Calculated properties

compound & case & functional & remark & standard deviation over samples of the formation energy at the most stable site (charge +2) [eV] \\
\hline
oxygen vacancy (V_O) in amorphous indium gallium zinc oxide with In:Ga:Zn = 5:1:3 & Fermi level at the conduction band minimum, against ½O2 & r2SCAN & a learned potential made the glass; not checked against measurements & 0.09 \\